Simulation summary

compound	case	method	remark	initial-state chemical shift of the In 1s binding energy from its mean in the defect-free film [eV]	In 1s binding energy shift without final-state effects, relative to the same atom in the absence of the defect [eV]
amorphous multicomponent oxide with In, Ga and Zn cations in a mole ratio of 4:2:3	In atom (bonded to 5 O and 1 H; to 6 O without the defect; 2.23 Å from the defect) at an O vacancy holding one H (charge -1; as H on metal; the missing O was bonded to 3 In and 1 Zn; nearest metals In at 2.2 Å, In at 2.2 Å, Zn at 2.3 Å, In at 2.3 Å and Ga at 3.2 Å)	r2SCAN	not checked against measurements; a learned potential made the glass; it may ionize in a larger cell; metals trap two of the electrons, and in HSE06 such forms are almost never as stable as charge +1; without the cell's charged background, about 0.2 eV higher per unit of positive charge; with the core hole its sign may differ	0.04	0.36
amorphous InGaZnO4	In atom (bonded to 5 O; 3.20 Å from the defect) at interstitial H (charge -1; as H on metal; nearest metals In at 1.7 Å, Ga at 2.4 Å, In at 2.6 Å, In at 3.1 Å and In at 3.2 Å)	r2SCAN	not checked against measurements; a learned potential made the glass; usually not the lowest form at this charge; without the cell's charged background, about 0.2 eV higher per unit of positive charge; with the core hole its sign may differ	-0.01	-0.04
amorphous In-Ga-O with In:Ga = 3:1	In atom (bonded to 6 O; 3.82 Å from the defect) at an O vacancy holding one H (charge +1; as H on metal; the missing O was bonded to 2 In and 2 Ga; nearest metals Ga at 2.0 Å, In at 2.1 Å, Ga at 2.3 Å, In at 2.7 Å and Ga at 3.3 Å)	r2SCAN	not checked against measurements; a learned potential made the glass; without the cell's charged background, about 0.2 eV higher per unit of positive charge; with the core hole its sign may differ	-0.08	0.13
a-In2O3	In atom (bonded to 6 O; 3.16 Å from the defect) at interstitial H (charge -1; as H on metal; nearest metals In at 1.8 Å, In at 2.0 Å, In at 2.8 Å, In at 3.2 Å and In at 3.3 Å)	r2SCAN	not checked against measurements; a learned potential made the glass; usually not the lowest form at this charge; without the cell's charged background, about 0.2 eV higher per unit of positive charge; with the core hole its sign may differ	-0.21	-0.15
amorphous In-Zn oxide (In:Zn = 1:1)	In atom (bonded to 6 O; 2.90 Å from the defect) at interstitial H (charge -1; as H on metal; nearest metals In at 1.8 Å, In at 2.0 Å, In at 2.9 Å, In at 2.9 Å and In at 3.0 Å)	r2SCAN	not checked against measurements; a learned potential made the glass; usually not the lowest form at this charge; without the cell's charged background, about 0.2 eV higher per unit of positive charge; with the core hole its sign may differ	-0.20	-0.01
amorphous In-Ga-Zn oxide (In:Ga:Zn = 5:1:3)	In atom (bonded to 5 O; to 6 O without the defect; 2.49 Å from the defect) at an O vacancy holding one H (charge +1; as H on metal; the missing O was bonded to 2 In, 1 Ga and 1 Zn; nearest metals Ga at 2.0 Å, In at 2.3 Å, In at 2.5 Å, Zn at 2.5 Å and In at 3.4 Å)	r2SCAN	not checked against measurements; a learned potential made the glass; without the cell's charged background, about 0.2 eV higher per unit of positive charge; with the core hole its sign may differ	0.59	0.39
amorphous In-Zn-O with In:Zn = 5:1	In atom (bonded to 6 O; 2.55 Å from the defect) at interstitial H (charge -1; as a hydroxyl; nearest metals Zn at 2.1 Å, In at 2.5 Å, In at 2.5 Å, In at 2.6 Å and In at 3.2 Å)	r2SCAN	not checked against measurements; a learned potential made the glass; it may ionize in a larger cell; metals trap two of the electrons, and in HSE06 such forms are almost never as stable as charge +1; without the cell's charged background, about 0.2 eV higher per unit of positive charge; with the core hole its sign may differ	-0.08	0.05
amorphous In-Zn-O with In:Zn = 2:1	In atom (bonded to 5 O; 2.68 Å from the defect) at an O vacancy (charge +2; the missing O was bonded to 3 In and 1 Zn; nearest metals Zn at 1.9 Å, In at 2.3 Å, In at 2.6 Å, In at 2.7 Å and In at 3.2 Å)	r2SCAN	not checked against measurements; a learned potential made the glass; without the cell's charged background, about 0.2 eV higher per unit of positive charge; with the core hole its sign may differ	0.31	0.58
amorphous In-Ga-O with In:Ga = 1:1	In atom (bonded to 6 O; 3.19 Å from the defect) at interstitial H (charge -1; as H on metal; nearest metals Ga at 1.7 Å, Ga at 2.2 Å, In at 2.3 Å, In at 2.9 Å and Ga at 3.1 Å)	r2SCAN	not checked against measurements; a learned potential made the glass; usually not the lowest form at this charge; includes a lasting rearrangement of the glass; without the cell's charged background, about 0.2 eV higher per unit of positive charge; with the core hole its sign may differ	-0.02	0.07
amorphous In-Ga-Zn oxide (In:Ga:Zn = 3:1:2)	In atom (bonded to 4 O; 3.89 Å from the defect) at interstitial H (charge -1; as a hydroxyl; nearest metals Zn at 2.5 Å, Ga at 2.6 Å, Zn at 2.6 Å, Zn at 2.6 Å and In at 2.7 Å)	r2SCAN	not checked against measurements; a learned potential made the glass; it may ionize in a larger cell; metals trap two of the electrons, and in HSE06 such forms are almost never as stable as charge +1; includes a lasting rearrangement of the glass; without the cell's charged background, about 0.2 eV higher per unit of positive charge; with the core hole its sign may differ	0.41	-0.09
amorphous multicomponent oxide with In, Ga and Zn cations in a mole ratio of 1:1:2	In atom (bonded to 6 O; 3.15 Å from the defect) at an O vacancy holding one H (charge -1; as H on metal; the missing O was bonded to 1 In, 1 Ga and 2 Zn; nearest metals In at 1.7 Å, In at 2.1 Å, Zn at 2.2 Å, Ga at 2.7 Å and Zn at 3.2 Å)	r2SCAN	not checked against measurements; a learned potential made the glass; metals trap two of the electrons, and in HSE06 such forms are almost never as stable as charge +1; includes a lasting rearrangement of the glass; without the cell's charged background, about 0.2 eV higher per unit of positive charge; with the core hole its sign may differ	0.24	0.41
amorphous In-Ga-Zn oxide (In:Ga:Zn = 3:1:1)	In atom (with a share of the trapped electrons; neighbours O at 2.18, 2.19, 2.25, 2.26 and 2.63 Å; nearest metal In at 2.81 Å; 2.8 Å from the defect) at interstitial H (charge -1; as a hydroxyl; nearest metals In at 2.5 Å, Zn at 2.7 Å, In at 2.7 Å, In at 2.8 Å and In at 3.1 Å)	r2SCAN	not checked against measurements; a learned potential made the glass; it may ionize in a larger cell; metals trap two of the electrons, and in HSE06 such forms are almost never as stable as charge +1; includes a lasting rearrangement of the glass; without the cell's charged background, about 0.2 eV higher per unit of positive charge; with the core hole its sign may differ	0.29	0.20
amorphous In-Ga-O with In:Ga = 2:1	In atom (bonded to 5 O; to 6 O without the defect; 2.71 Å from the defect) at an O vacancy (charge 0; the missing O was bonded to 3 In and 1 Ga; nearest metals In at 1.7 Å, In at 2.0 Å, Ga at 2.2 Å, In at 2.7 Å and Ga at 3.3 Å)	r2SCAN	not checked against measurements; a learned potential made the glass; includes a lasting rearrangement of the glass; with the core hole its sign may differ	0.29	0.27
amorphous multicomponent oxide with In, Ga and Zn cations in a mole ratio of 10:1:1	In atom (bonded to 5 O; to 6 O without the defect; 2.53 Å from the defect) at interstitial H (charge -1; as a hydroxyl; nearest metals In at 2.5 Å, In at 2.8 Å, In at 2.8 Å, Ga at 2.8 Å and Zn at 2.9 Å)	r2SCAN	not checked against measurements; a learned potential made the glass; it may ionize in a larger cell; metals trap two of the electrons, and in HSE06 such forms are almost never as stable as charge +1; includes a lasting rearrangement of the glass; without the cell's charged background, about 0.2 eV higher per unit of positive charge; with the core hole its sign may differ	-0.04	-0.22
amorphous In-Ga-Zn oxide (In:Ga:Zn = 1:1:4)	In atom (bonded to 5 O; 3.95 Å from the defect) at an O vacancy holding one H (charge +1; as H on metal; the missing O was bonded to 1 In and 3 Zn; nearest metals Zn at 1.9 Å, Zn at 1.9 Å, Zn at 1.9 Å, In at 2.4 Å and Zn at 3.4 Å)	r2SCAN	not checked against measurements; a learned potential made the glass; without the cell's charged background, about 0.2 eV higher per unit of positive charge; with the core hole its sign may differ	0.32	0.05
amorphous multicomponent oxide with In, Ga and Zn cations in a mole ratio of 2:1:2	In atom (neighbours O at 2.07, 2.12, 2.23 and 2.31 Å; H at 1.83 Å; nearest metal Zn at 3.17 Å; 1.83 Å from the defect) at an O vacancy holding one H (charge +1; as H on metal; the missing O was bonded to 3 In; nearest metals In at 2.1 Å, In at 2.1 Å, In at 2.6 Å, In at 3.3 Å and Zn at 3.5 Å)	r2SCAN	not checked against measurements; a learned potential made the glass; without the cell's charged background, about 0.2 eV higher per unit of positive charge; with the core hole its sign may differ	0.41	0.34
amorphous multicomponent oxide with In, Ga and Zn cations in a mole ratio of 4:1:1	In atom (neighbours O at 2.03, 2.04, 2.22 and 2.60 Å; H at 1.80 Å; nearest metal In at 3.32 Å; 1.8 Å from the defect) at an O vacancy holding one H (charge +1; as H on metal; the missing O was bonded to 4 In; nearest metals In at 2.0 Å, In at 2.1 Å, In at 2.2 Å, In at 2.8 Å and In at 3.7 Å)	r2SCAN	not checked against measurements; a learned potential made the glass; without the cell's charged background, about 0.2 eV higher per unit of positive charge; with the core hole its sign may differ	0.50	0.44
amorphous multicomponent oxide with In, Ga and Zn cations in a mole ratio of 2:1:3	In atom (bonded to 6 O; 3.09 Å from the defect) at interstitial H (charge -1; as H on metal; nearest metals Zn at 1.6 Å, Zn at 1.9 Å, Zn at 2.1 Å, Zn at 2.3 Å and Zn at 3.0 Å)	r2SCAN	not checked against measurements; a learned potential made the glass; usually not the lowest form at this charge; without the cell's charged background, about 0.2 eV higher per unit of positive charge; with the core hole its sign may differ	-0.91	0.02
amorphous multicomponent oxide with In, Ga and Zn cations in a mole ratio of 2:3:1	In atom (bonded to 6 O; 3.26 Å from the defect) at interstitial H (charge -1; as a hydroxyl; nearest metals Ga at 2.5 Å, In at 2.5 Å, Ga at 2.6 Å, Ga at 3.0 Å and Ga at 3.0 Å)	r2SCAN	not checked against measurements; a learned potential made the glass; it may ionize in a larger cell; metals trap two of the electrons, and in HSE06 such forms are almost never as stable as charge +1; without the cell's charged background, about 0.2 eV higher per unit of positive charge; with the core hole its sign may differ	-0.48	0.02
amorphous In-Ga-Zn oxide (In:Ga:Zn = 3:2:1)	In atom (bonded to 5 O; 3.13 Å from the defect) at interstitial H (charge +1; as a hydroxyl; nearest metals In at 2.6 Å, Ga at 2.6 Å, In at 2.8 Å, In at 3.1 Å and In at 3.1 Å)	r2SCAN	not checked against measurements; a learned potential made the glass; includes a lasting rearrangement of the glass; without the cell's charged background, about 0.2 eV higher per unit of positive charge; with the core hole its sign may differ	0.14	-0.06
amorphous In-Zn-O with In:Zn = 1:5	In atom (bonded to 5 O; 3.38 Å from the defect) at interstitial H (charge -1; as a hydroxyl; nearest metals Zn at 2.4 Å, Zn at 2.4 Å, Zn at 2.6 Å, Zn at 2.8 Å and Zn at 2.9 Å)	r2SCAN	not checked against measurements; a learned potential made the glass; it may ionize in a larger cell; metals trap two of the electrons, and in HSE06 such forms are almost never as stable as charge +1; includes a lasting rearrangement of the glass; without the cell's charged background, about 0.2 eV higher per unit of positive charge; with the core hole its sign may differ	0.19	0.01
amorphous multicomponent oxide with In, Ga and Zn cations in a mole ratio of 1:3:2	In atom (bonded to 6 O; to 5 O without the defect; 2.89 Å from the defect) at interstitial H (charge +1; as a hydroxyl; nearest metals Ga at 2.5 Å, Ga at 2.6 Å, In at 2.9 Å, In at 3.3 Å and Zn at 3.5 Å)	r2SCAN	not checked against measurements; a learned potential made the glass; without the cell's charged background, about 0.2 eV higher per unit of positive charge; with the core hole its sign may differ	0.46	0.27
amorphous multicomponent oxide with In, Ga and Zn cations in a mole ratio of 5:1:6	In atom (bonded to 4 O; 1.78 Å from the defect) at an O vacancy (charge +2; the missing O was bonded to 4 In; nearest metals In at 1.8 Å, In at 2.2 Å, In at 2.2 Å, In at 2.8 Å and In at 3.6 Å)	r2SCAN	not checked against measurements; a learned potential made the glass; includes a lasting rearrangement of the glass; without the cell's charged background, about 0.2 eV higher per unit of positive charge; with the core hole its sign may differ	0.46	0.44
amorphous In-Zn oxide (In:Zn = 1:2)	In atom (bonded to 6 O; 3.86 Å from the defect) at an O vacancy holding one H (charge -1; as H on metal; the missing O was bonded to 2 In and 2 Zn; nearest metals Zn at 1.9 Å, Zn at 2.0 Å, In at 2.2 Å, In at 2.4 Å and Zn at 3.3 Å)	r2SCAN	not checked against measurements; a learned potential made the glass; it may ionize in a larger cell; metals trap two of the electrons, and in HSE06 such forms are almost never as stable as charge +1; without the cell's charged background, about 0.2 eV higher per unit of positive charge; with the core hole its sign may differ	0.02	-0.09